compound & system & functional & remark & result \\
\hline
non-crystalline In–Ga–Zn oxide with [In]:[Ga]:[Zn] = 4:1:1 & O atom (bonded to 3 In; 3.01 Å from the defect) at an O vacancy holding two H (charge +2; as one H on metal and a hydroxyl; the missing O was bonded to 4 In; nearest metals In at 2.1 Å, In at 2.2 Å, In at 2.3 Å, In at 2.7 Å and In at 3.6 Å) & r2SCAN & such values missed their lab check; a learned potential made the glass; includes a lasting rearrangement of the glass & quadrupole coupling C_Q of ¹⁷O 6.02 MHz; field-gradient asymmetry η 0.22 \\
amorphous InZnO_x (In/Zn = 1/2) & O atom (neighbours Zn at 1.89 Å (which has 4 O), Zn at 1.89 Å (4 O), In at 2.03 Å (5 O); 2.69 Å from the defect) at an O vacancy holding one H (charge +1; as H on metal; the missing O was bonded to 1 In and 3 Zn; nearest metals Zn at 1.6 Å, Zn at 2.3 Å, In at 2.3 Å, Zn at 2.9 Å and Zn at 3.6 Å) & LAK on r²SCAN geometries & such values missed their lab check; a learned potential made the glass; includes a lasting rearrangement of the glass & quadrupole coupling C_Q of ¹⁷O 5.03 MHz; field-gradient asymmetry η 0.26 \\
non-crystalline In–Ga–Zn oxide with [In]:[Ga]:[Zn] = 4:2:3 & O atom (bonded to 2 In and 2 Zn; 3.68 Å from the defect) at interstitial H (charge -1; as a hydroxyl; nearest metals Zn at 2.3 Å, Ga at 2.5 Å, Zn at 2.6 Å, In at 2.8 Å and Zn at 2.9 Å) & r2SCAN & such values missed their lab check; a learned potential made the glass; it may ionize in a larger cell; metals trap two of the electrons, and in HSE06 such forms are almost never as stable as charge +1; includes a lasting rearrangement of the glass & quadrupole coupling C_Q of ¹⁷O -0.91 MHz; field-gradient asymmetry η 0.80 \\
low-density a-InGaZnO4 (ρ = 5.24 g/cm³) & O atom (bonded to 3 In; 3.16 Å from the defect) at interstitial H (charge -1; as H on metal; nearest metals Zn at 1.6 Å, Zn at 2.6 Å, Ga at 2.7 Å, Zn at 3.1 Å and In at 3.1 Å) & LAK on r²SCAN geometries & such values missed their lab check; a learned potential made the glass; usually not the lowest form at this charge & quadrupole coupling C_Q of ¹⁷O 4.29 MHz \\
amorphous In-Zn oxide (In:Zn = 1:5) & O atom (bonded to 3 In and 2 Zn; to 2 In and 2 Zn without the defect; 3.49 Å from the defect) at an O vacancy (charge 0; the missing O was bonded to 3 In and 2 Zn; nearest metals In at 1.5 Å, Zn at 2.2 Å, Zn at 2.3 Å, In at 2.6 Å and In at 2.6 Å) & LAK on r²SCAN geometries & such values missed their lab check; a learned potential made the glass & quadrupole coupling C_Q of ¹⁷O 2.45 MHz \\
amorphous In-Ga-Zn oxide (In:Ga:Zn = 3:1:2) & O atom (bonded to 3 In and 1 Zn; 3.46 Å from the defect) at interstitial H (charge -1; as H on metal; nearest metals Ga at 1.8 Å, In at 1.8 Å, Zn at 2.9 Å, In at 3.0 Å and In at 3.3 Å) & HSE06 on r²SCAN geometries & such values missed their lab check; a learned potential made the glass; usually not the lowest form at this charge & quadrupole coupling C_Q of ¹⁷O 3.52 MHz \\
non-crystalline In–Ga–Zn oxide with [In]:[Ga]:[Zn] = 10:1:1 & O atom (bonded to 4 In at 2.15 to 2.29 Å), pristine, quenched model 1 & r²SCAN with semicore states & such values missed their lab check; a learned potential made the glass & quadrupole coupling C_Q of ¹⁷O 1.17 MHz \\
amorphous InGaO_x (In/Ga = 1/2) & O atom (bonded to 3 In and 1 Ga; to 2 In and 1 Ga without the defect; 2.81 Å from the defect) at an O vacancy holding one H (charge +1; as H on metal; the missing O was bonded to 4 In; nearest metals In at 2.1 Å, In at 2.2 Å, In at 2.3 Å, Ga at 3.3 Å and In at 3.6 Å) & LAK on r²SCAN geometries & such values missed their lab check; a learned potential made the glass & quadrupole coupling C_Q of ¹⁷O 5.04 MHz \\